DFT results

r²SCAN+rVV10 predicts that the reaction Si2H6(g) → SiH3* + SiH3* (dissociative adsorption) at two neighbouring top atoms (bare Si and bare Si) on 4H-SiC (0001) surface with the remaining sites H-covered (0.98 nm² supercell) has a bond length r(Si–Si) in the reaction product (shorter of two bonds created) of 2.40 angstrom and a final-state Si–Si bond length for the longer of the two newly formed bonds of 2.40 angstrom.
LC-ωPBE-D3(BJ)/SMD//B3LYP-D4 predicts that the aqueous cleavage of the Si-O bond of Si(C(CH3)3)(CH3)2-OSiH3 (a cluster model of a silylated oxide or low-k film) by F⁻ (plus 3 explicit H2O, etchant conc. 1 M, proceeding directly with no adduct on a path other than the lowest found) (remark: this method missed its lab check) has a Gibbs free energy barrier at 25 °C (largest rise from the reactants or any preceding minimum) of 123.6 kJ/mol.